Crystal & Case & Theory & Remark & Result \\
\hline
cyclo[CH(O)CH$_2$CHCHCHCH$_2$CH$_2$CH](ads) + O(ads) → cyclo[CH(O)CH$_2$CHCHCHCHCH$_2$CH](ads) + OH(ads) on Cu(111) & - & r2SCAN+rVV10//rev-vdW-DF2 & the same calculation in rev-vdW-DF2 missed its lab check & activation barrier from reactants adsorbed at infinite separation 0.63 eV \\
the reaction NH3* + F* → NH2* + HF* on Ir(111) precovered with 13.6 F per nm² & 1.03 nm² cell & r2SCAN+rVV10//rev-vdW-DF2 & the same calculation in rev-vdW-DF2 missed its lab check on clean surfaces' barriers; only an estimate, as no saddle converged & activation barrier from reactants adsorbed at infinite separation 1.29 eV; E$_{TS}$(covered) − E$_{TS}$(clean), both relative to the gas phase -1.56 eV \\
the reaction CoCl2* + Al* → AlCl* + CoCl* on Co(0001) & - & r2SCAN+rVV10//rev-vdW-DF2 & the same calculation in rev-vdW-DF2 missed its lab check; the saddle has no imaginary mode on a rigid slab; the saddle is only one stage's, and another may be higher; DFT didn't follow the whole path & activation barrier from reactants adsorbed at infinite separation 0.00 eV \\
the reaction Ru(acac)* + O* → Ru(CH3C(O)CHC(CH2)O)* + OH* on Ru(10-11) & acac: acetylacetonate & r2SCAN+rVV10//rev-vdW-DF2 & the same calculation in rev-vdW-DF2 missed its lab check; close to its periodic image, so may depend on the cell's size; the barrier may be too low, as DFT didn't follow the whole path & activation barrier from reactants adsorbed at infinite separation 1.16 eV \\
surface reaction CH$_3$C(C)CH$_2$* + O* ⟶ CH$_3$C(C)CH* + OH* on the Mo(110) slab & - & rev-vdW-DF2 & this method missed its lab check & activation barrier from reactants adsorbed at infinite separation 1.25 eV \\
surface reaction H$_2$O_ads + I_ads → HI_ads + OH_ads on Si-terminated Mo$_3$Si(110) & - & rev-vdW-DF2 & this method missed its lab check & activation barrier from reactants adsorbed at infinite separation 0.80 eV \\
surface reaction CCHCH(O)CH$_2$CC* + O* ⟶ CCCH$_2$CH(O)CC* + OH* on the W(110) slab & - & r2SCAN+rVV10//rev-vdW-DF2 & the same calculation in rev-vdW-DF2 missed its lab check & activation barrier from reactants adsorbed at infinite separation 2.04 eV \\
reaction Ni(EtCp)* + H* → Ni* + EtCpH* on Al/Ni-terminated NiAl(110) & EtCpH: 1-ethylcyclopentadiene & r2SCAN+rVV10//rev-vdW-DF2 & the same calculation in rev-vdW-DF2 missed its lab check; only an estimate, as no saddle converged & activation barrier from reactants adsorbed at infinite separation 2.35 eV \\
reaction Ni(dmap)* + H* → Ni* + Hdmap* on Ni(111) & Hdmap: 1-dimethylamino-2-propanol, dmap: 1-dimethylamino-2-propoxide & optB88-vdW//rev-vdW-DF2 & the same calculation in rev-vdW-DF2 missed its lab check & activation barrier from reactants adsorbed at infinite separation 1.72 eV \\
reaction TiCl$_2$* + H* → TiCl* + HCl* on Si-terminated C54-TiSi$_2$(111) & - & rev-vdW-DF2 & this method missed its lab check & activation barrier from reactants adsorbed at infinite separation 1.45 eV \\
the reaction RhCl3* + AlH2* → AlH2Cl* + RhCl2* on Rh(111) & - & rev-vdW-DF2 & this method missed its lab check; a bond is so stretched that an adsorbate may be little more than its pieces; only an estimate, as no saddle converged & activation barrier from reactants adsorbed at infinite separation 0.10 eV \\
surface reaction MoF$_2$(ads) + H(ads) → MoF(ads) + HF(ads) on Mo/N-terminated β-Mo$_2$N(001) & - & rev-vdW-DF2 & this method missed its lab check & activation barrier from reactants adsorbed at infinite separation 1.86 eV \\
reaction Al(CH3CH(CH2)CH3)3Cl* + TiCpCl2* → Al(CH3CH(CH2)CH3)2Cl* + Ti(CH3CH(CH2)CH3)CpCl2* on Al-terminated Al3Ti(110) & - & rev-vdW-DF2 & this method missed its lab check; further bonds break past the saddle & activation barrier from reactants adsorbed at infinite separation 1.79 eV \\
H$_2$O* + I* -> HI* + OH* step on the Si-terminated tetragonal WSi$_2$(112) slab & - & rev-vdW-DF2 & this method missed its lab check; a lower minimum lies just before the saddle; the top lies below the separated reactants or products & activation barrier from reactants adsorbed at infinite separation 0.29 eV \\
the reaction NH3* + Cl* → NH2* + HCl* on Si-terminated TiSi(210) (axes b < c < a) & - & optB88-vdW//rev-vdW-DF2 & the same calculation in rev-vdW-DF2 missed its lab check; a lower minimum lies just before the saddle & activation barrier from reactants adsorbed at infinite separation 1.76 eV \\
reaction Ti(CH3)CpCl2* + H* → TiCpCl2* + CH4* on Al-terminated γ-TiAl(110) & - & optB88-vdW//rev-vdW-DF2 & the same calculation in rev-vdW-DF2 missed its lab check; the barrier may be far too high, as the path may not begin at the reactant's lowest pose & activation barrier from reactants adsorbed at infinite separation 1.44 eV \\
AlH(CH$_3$)$_2$Cl* + Ir(CO)$_3$* → Ir(CH$_3$)(CO)$_3$* + AlH(CH$_3$)Cl* step on the (110) surface of IrAl with mixed Al/Ir termination & - & rev-vdW-DF2 & this method missed its lab check; a bond is so stretched that an adsorbate may be little more than its pieces & activation barrier from reactants adsorbed at infinite separation 1.56 eV \\
reaction Co(acac)2* + H* → Co(acac)* + Hacac* on Si-terminated CoSi2(111) & Hacac: acetylacetone (enol), acac: acetylacetonate & rev-vdW-DF2 & this method missed its lab check; a lower path, on which other bonds change too, may exist; only an estimate, as no saddle converged & activation barrier from reactants adsorbed at infinite separation 1.08 eV \\
surface reaction NH$_3$_ads + I_ads → NH$_2$_ads + HI_ads on Si-terminated NiSi$_2$(111) & - & rev-vdW-DF2 & this method missed its lab check; a lower minimum lies just before the saddle & activation barrier from reactants adsorbed at infinite separation 1.14 eV \\
reaction ZrI4* + Si* → ZrI3* + SiI* on Si-terminated ZrSi2(021) (axes c < a < b) & - & r2SCAN+rVV10//rev-vdW-DF2 & the same calculation in rev-vdW-DF2 missed its lab check & activation barrier from reactants adsorbed at infinite separation 0.51 eV \\
Al(CH$_3$)$_3$F* + TaF$_4$* -> Al(CH$_3$)$_2$F* + Ta(CH$_3$)F$_4$* on Al-terminated Al$_3$Ta (110) & - & optB88-vdW//rev-vdW-DF2 & the same calculation in rev-vdW-DF2 missed its lab check; the saddle is only one stage's, and another may be higher; DFT didn't follow the whole path & activation barrier from reactants adsorbed at infinite separation 0.47 eV \\
AlH$_3$* + ScI$_3$* → AlH$_3$I* + ScI$_2$* step on the (111) surface of Al$_3$Sc with mixed Al/Sc termination & - & RPBE//rev-vdW-DF2 & the barrier may be too low, as DFT didn't follow the whole path & activation barrier from reactants adsorbed at infinite separation 1.28 eV \\